{"formula": "monoclinic HfO2", "sg": "P21/c", "case": "Si on Hf's site next to Sn on Hf's site, in its lowest form at each charge", "xc": "HSE06", "remark": "not checked against measurements", "Ω_rel at q = 0 [Å^3]": 2.0, "dE_f/dε for biaxial strain in the (001) plane, tension positive, q = 0 [meV/%]": 184, "strain derivative of the defect formation energy under uniaxial tension along [100], charge state 0 [meV/%]": 50}
{"formula": "3C-SiC", "case": "Nb replacing Si (NbSi), net charge +1 e", "xc": "PBEsol (partly with r2SCAN force constants) + T-matrix", "remark": "not checked against measurements; the defect's scattering is probably a little low; a charged defect's resonance can depend on the cell's size; from a small supercell, whose images affect the defect strongly", "lowest resonant phonon-scattering frequency, sharp or broad, from the scattering phase shifts [THz]": 5.0}
{"formula": "first transition state in the aqueous oxidation of the Ge-Si bond of GeH2(OH)-SiH3 (a cluster model of SiGe) by H2O2 with F⁻", "case": "3 further explicit waters, etchant at 1 mol/L, its parts already together, multistep oxidation; at this point: Si-O forms and 2 H transfers", "xc": "B3LYP-D4/C-PCM", "Ge(central)–Si(leaving) bond length [Å]": 2.392, "magnitude of the imaginary frequency ν‡ [cm-1]": 261}
{"formula": "a-In-Zn-O (cation ratio In:Zn = 1:2)", "case": "Zn atom (bonded to 4 O; 3.30 Å from the defect) at an O vacancy holding two H (charge +2; as one H on metal and a hydroxyl; the missing O was bonded to 1 In and 3 Zn; nearest metals Zn at 1.9 Å, Zn at 2.0 Å, In at 2.2 Å, Zn at 2.2 Å and Zn at 2.8 Å)", "xc": "LAK on r2SCAN geometries", "remark": "such values missed their lab check; a learned potential made the glass", "zinc-67 quadrupolar coupling C_Q [MHz]": 20.9}